Simulation summary

At the PBEsol (partly with r2SCAN force constants) + T-matrix and Boltzmann transport level, magnesium at an interstitial site in diamond-cubic Ge (Fd-3m, no. 227) (net charge +2 per defect, number density 1 x 10^20/cm^3, scattering by free charge carriers excluded) (remark: the same calculation in r2SCAN missed its lab check on dopants that give free carriers; the host's gap nearly or wholly closes in this functional) shows a κ$_L$ (300 K, massless defect, IFC perturbation only) of 41.6 W/(m K).